Calculated properties

| Formula | Space group | Case | Functional | Remark | Result |
|---|---|---|---|---|---|
| 4H-SiC | P63mc | Cl on C's site next to interstitial F, on the quasi-cubic site of C, net spin 0 μB at charge +2 and 1 μB at charge +1 | r²SCAN | - | ΔQ (+2/+1) 1.54 amu^½ Å; largest atom displacement on changing charge state, +2/+1 0.24 angstrom |
| beta-gallium(III) oxide | C2/m | complex formed by an O monovacancy and a Ca-on-Ga substitution, Ga site with 6 O neighbours at a mean 2.00 Å and O site with 3 Ga neighbours at a mean 1.87 Å, magnetic moment 1 μ_B at q = 0 and 0 μ_B at q = -1, metastable configuration at q = 0 | HISS | one charge is never the lowest (negative U) | ΔQ (0/-1) 3.85 amu^½ Å; largest atom displacement on changing charge state, 0/-1 0.29 angstrom |
| diamond cubic silicon | - | complex formed by substitutional Sn and substitutional In, spin state with total moment 1 μB for defect charge 0 and 0 μB for defect charge -1 | DD-r2SCAN | the pair isn't bound at some charges | ΔQ (0/-1) 1.42 amu^½ Å; largest atom displacement on changing charge state, 0/-1 0.07 angstrom |
| quartz (silica) | P3221 | complex formed by a P-on-Si substitution and a B-on-Si substitution, spin-polarized, total moment 0 μB at charge state 0 and 1 μB at charge state -1, not the lowest-energy structure but a metastable one at charge state 0 | r²SCAN | one charge is never the lowest (negative U) | ΔQ (0/-1) 4.46 amu^½ Å; largest atom displacement on changing charge state, 0/-1 0.56 angstrom |
| HfO2 | Pca21 | interstitial O, net spin 0 μB at charge 0 and 1 μB at charge -1 | HSE06 | one charge is never the lowest (negative U) | ΔQ (0/-1) 4.14 amu^½ Å; largest atom displacement on changing charge state, 0/-1 0.42 angstrom |
| hexagonal lanthana | - | Fe-on-La substitution, spin state with total moment 5 μB for defect charge 0 and 4 μB for defect charge -1 | HISS | - | ΔQ (0/-1) 5.13 amu^½ Å; largest atom displacement on changing charge state, 0/-1 0.77 angstrom |
| hexagonal gallium nitride | - | complex formed by the N self-interstitial and an As-on-N substitution, spin-polarized, total moment 0 μB at charge state +1 and 1 μB at charge state 0, not the lowest-energy structure but a metastable one at charge state +1 | DD-r2SCAN | the pair isn't bound at some charges | ΔQ (+1/0) 1.19 amu^½ Å; largest atom displacement on changing charge state, +1/0 0.06 angstrom |
| MgO (magnesium oxide) | Fm-3m | Cd-on-Mg substitution, spin state with total moment 1 μB for defect charge +1 and 0 μB for defect charge 0 | DD-r2SCAN | - | ΔQ (+1/0) 1.02 amu^½ Å; largest atom displacement on changing charge state, +1/0 0.08 angstrom |